Calculated properties

Q: What does HSEsol give for Ca6HgZn14Sb14 [P-3] (no spin)?
A: The ρ_calc is 5.86 g cm⁻³.

Q: What does r2SCAN+rVV10 give for InGaSe3 [R3m]?
A: The ρ_calc is 5.50 g cm⁻³, the decomposition energy (negative if stable) is 21 meV atom⁻¹ and the E_coh per atom is 3.43 eV per atom.

Task: estimate the r²SCAN result for PbSn3O8 [Cmmm].
Answer: ρ_calc 7.60 g cm⁻³, decomposition energy (negative if stable) 9 meV atom⁻¹ and E_coh per atom 4.54 eV per atom

Task: estimate the r²SCAN result for Ni3In6Te [Fmm2].
Answer: ρ_calc 8.32 g cm⁻³, decomposition energy (negative if stable) 131 meV atom⁻¹, E_coh per atom 3.20 eV per atom and DOS at EF 0.36 per eV per atom

Q: What does r²SCAN give for Hf12TlPbGe4C6 [P3]?
A: The ρ_calc is 12.19 g cm⁻³, the decomposition energy (negative if stable) is 89 meV atom⁻¹, the E_coh per atom is 6.72 eV per atom and the DOS at EF is 0.25 per eV per atom.

Q: What does r2SCAN+rVV10 give for ordered CsSe0.5S0.5 [P2_1/c]?
A: The ρ_calc is 3.97 g cm⁻³, the decomposition energy (negative if stable) is 39 meV atom⁻¹ and the E_coh per atom is 2.96 eV per atom.

Q: What does r2SCAN+U give for Sr2LaCuNi2Te2O12 [P2_1]?
A: The ρ_calc is 6.16 g cm⁻³ and the decomposition energy (negative if stable) is 82 meV atom⁻¹.

Task: estimate the rev-vdW-DF2 result for Cs2GeAs2 [Ibam].
Answer: ρ_calc 4.43 g cm⁻³ and decomposition energy (negative if stable) -36 meV atom⁻¹